Calculated properties

At the LAK on r2SCAN geometries level, a Ga atom (neighbours O at 1.86, 1.92, 1.95, 1.96 and 2.07 Å; nearest metal Ga at 2.87 Å; 4.39 Å from the defect) at interstitial H (charge 0; as a hydroxyl; nearest metals Ga at 2.1 Å, Ga at 2.4 Å, Ga at 2.6 Å, Ga at 2.9 Å and Ga at 3.4 Å) in amorphous Ga2O3 (remark: a learned potential made the glass; this form is never the stable one in HSE06) shows a s contribution to the local spin moment in the PAW sphere of 0.001 electrons, a np↑ − np↓ within the atomic PAW sphere of 0.001 electrons and an atomic d spin population ρd within the PAW radius of 0.001 electrons. According to HSE06 on r2SCAN geometries, a Ga atom (neighbours O at 1.86, 1.86 and 1.89 Å; nearest metal Zn at 3.18 Å; 1.78 Å from the defect) with the most spin in its sphere at an O vacancy (charge +1; the missing O was bonded to 2 In and 1 Ga; nearest metals Ga at 1.8 Å, In at 2.4 Å, In at 3.0 Å, Zn at 3.1 Å and In at 3.4 Å) in underdense amorphous InGaZnO4 of density 5.53 g/cm³ (remark: a learned potential made the glass; it may ionize in a larger cell; this form is never the stable one in HSE06) has a s contribution to the local spin moment in the PAW sphere of 0.126 electrons, a np↑ − np↓ within the atomic PAW sphere of 0.099 electrons and an atomic d spin population ρd within the PAW radius of 0.011 electrons. At the r²SCAN level, a Ga atom (neighbours O at 1.89, 1.90, 1.92 and 1.92 Å; nearest metal Zn at 2.88 Å; 1.65 Å from the defect) at an O vacancy (charge +1; the missing O was bonded to 1 In, 2 Ga and 1 Zn; nearest metals Ga at 1.7 Å, Zn at 1.9 Å, In at 2.5 Å, Ga at 2.7 Å and Ga at 3.0 Å) in amorphous oxide with a metal composition of In:Ga:Zn = 1:3:6 (remark: a learned potential made the glass; it may ionize in a larger cell; this form is never the stable one in HSE06) shows a s contribution to the local spin moment in the PAW sphere of 0.023 electrons, a np↑ − np↓ within the atomic PAW sphere of 0.017 electrons and an atomic d spin population ρd within the PAW radius of 0.007 electrons. At the r²SCAN level, an H atom (neighbours Zn at 2.08 Å (which has 3 O); nearest O at 2.37 and 2.62 Å; H at 0.764 Å) at an O vacancy holding two H (charge +1; as H2; the missing O was bonded to 2 Ga and 2 Zn; nearest metals Ga at 1.9 Å, Zn at 2.4 Å, Zn at 3.0 Å, Zn at 3.0 Å and Ga at 3.1 Å) in amorphous ternary oxide containing gallium and zinc in a mole ratio of 1 to 1 (remark: a learned potential made the glass; this form is never the stable one in HSE06) shows a s contribution to the local spin moment in the PAW sphere of 0.013 electrons. According to HSE06 on r2SCAN geometries, an In atom (neighbours O at 2.08, 2.13, 2.14 and 2.19 Å; nearest metal Zn at 3.09 Å; 1.88 Å from the defect) at an O vacancy (charge +1; the missing O was bonded to 4 In; nearest metals In at 1.9 Å, In at 2.1 Å, In at 2.5 Å, Zn at 2.9 Å and In at 2.9 Å) in amorphous ternary oxide containing indium and zinc in a mole ratio of 1 to 2 (remark: a learned potential made the glass; it may ionize in a larger cell; this form is never the stable one in HSE06) has a s contribution to the local spin moment in the PAW sphere of 0.036 electrons, a np↑ − np↓ within the atomic PAW sphere of 0.021 electrons and an atomic d spin population ρd within the PAW radius of 0.011 electrons. According to HSE06 on r2SCAN geometries, an In atom (neighbours O at 2.04, 2.08, 2.08, 2.24 and 2.25 Å; nearest metal Ga at 3.06 Å; 5.02 Å from the defect) at an O vacancy (charge +1; the missing O was bonded to 3 Ga; nearest metals Ga at 1.7 Å, Ga at 1.8 Å, Ga at 1.9 Å, Zn at 3.5 Å and Zn at 3.5 Å) in amorphous oxide with a metal composition of In:Ga:Zn = 1:3:2 (remark: a learned potential made the glass; this form is never the stable one in HSE06) has a s contribution to the local spin moment in the PAW sphere of 0.002 electrons, a np↑ − np↓ within the atomic PAW sphere of 0.001 electrons and an atomic d spin population ρd within the PAW radius of 0.001 electrons. According to LAK on r2SCAN geometries, an O atom (neighbours In at 2.11 Å (which has 4 O), Zn at 2.12 Å (5 O), In at 2.16 Å (6 O), Zn at 2.19 Å (4 O); 2.54 Å from the defect) at an O vacancy (charge +1; the missing O was bonded to 3 In; nearest metals In at 1.9 Å, In at 2.2 Å, In at 2.9 Å, Zn at 3.1 Å and Zn at 3.2 Å) in amorphous In-Zn oxide (In:Zn = 1:5) (remark: a learned potential made the glass; it may ionize in a larger cell; this form is never the stable one in HSE06) has a s contribution to the local spin moment in the PAW sphere of 0.006 electrons and a np↑ − np↓ within the atomic PAW sphere of 0.065 electrons. At the LAK on r2SCAN geometries level, an O atom (neighbours Ga at 1.85 Å (which has 3 O), Zn at 2.00 Å (4 O), Zn at 2.12 Å (5 O), In at 2.26 Å (6 O); 3.03 Å from the defect) at an O vacancy (charge +1; the missing O was bonded to 2 In, 1 Ga and 1 Zn; nearest metals Ga at 1.9 Å, In at 2.1 Å, Zn at 2.5 Å, In at 2.7 Å and Ga at 3.0 Å) in amorphous oxide with a metal composition of In:Ga:Zn = 1:1:2 (remark: a learned potential made the glass; this form is never the stable one in HSE06) shows a s contribution to the local spin moment in the PAW sphere of 0.004 electrons and a np↑ − np↓ within the atomic PAW sphere of 0.045 electrons. According to LAK on r2SCAN geometries, a Zn atom (neighbours O at 1.90, 1.93, 1.96 and 2.07 Å; nearest metal Zn at 3.05 Å; 3.33 Å from the defect) at interstitial H (charge 0; as H on metal; nearest metals Zn at 1.8 Å, Zn at 1.8 Å, Ga at 3.1 Å, In at 3.1 Å and Zn at 3.2 Å) in amorphous In-Ga-Zn oxide (In:Ga:Zn = 1:1:4) (remark: a learned potential made the glass; the structure isn't a minimum in HSE06; this form is never the stable one in HSE06) has a s contribution to the local spin moment in the PAW sphere of -0.001 electrons, a np↑ − np↓ within the atomic PAW sphere of -0.001 electrons and an atomic d spin population ρd within the PAW radius of 0.003 electrons. At the r²SCAN level, an In atom (neighbours O at 2.06, 2.12, 2.15, 2.20 and 2.23 Å; nearest metal Ga at 2.99 Å; 4.3 Å from the defect) at an O vacancy (charge +1; the missing O was bonded to 2 In, 1 Ga and 1 Zn; nearest metals Zn at 2.1 Å, In at 2.2 Å, In at 2.3 Å, Ga at 2.5 Å and In at 3.3 Å) in amorphous oxide with a metal composition of In:Ga:Zn = 1:2:1 (remark: a learned potential made the glass; this form is never the stable one in HSE06) shows a s contribution to the local spin moment in the PAW sphere of 0.006 electrons, a np↑ − np↓ within the atomic PAW sphere of 0.001 electrons and an atomic d spin population ρd within the PAW radius of 0.000 electrons. At the LAK on r2SCAN geometries level, an H atom (neighbours Ga at 1.62 Å (which has 3 O), Ga at 1.95 Å (3 O); nearest O at 2.70 and 2.72 Å) at an O vacancy holding one H (charge 0; as H on metal; the missing O was bonded to 3 Ga; nearest metals Ga at 1.7 Å, Ga at 2.2 Å, Ga at 2.3 Å, Zn at 3.2 Å and Ga at 3.5 Å) in amorphous ternary oxide containing gallium and zinc in a mole ratio of 5 to 1 (remark: a learned potential made the glass; this form is never the stable one in HSE06) shows a s contribution to the local spin moment in the PAW sphere of 0.006 electrons. At the HSE06 on r2SCAN geometries level, an In atom (neighbours O at 2.09, 2.12, 2.14, 2.19 and 2.23 Å; nearest metal Zn at 2.98 Å; 2.37 Å from the defect) at an O vacancy holding one H (charge 0; as H on metal; the missing O was bonded to 2 In and 2 Zn; nearest metals Zn at 2.0 Å, In at 2.1 Å, In at 2.4 Å, Zn at 3.0 Å and Zn at 3.1 Å) in amorphous ternary oxide containing indium and zinc in a mole ratio of 1 to 3 (remark: a learned potential made the glass; this form is never the stable one in HSE06) shows a s contribution to the local spin moment in the PAW sphere of -0.001 electrons, a np↑ − np↓ within the atomic PAW sphere of -0.001 electrons and an atomic d spin population ρd within the PAW radius of 0.000 electrons.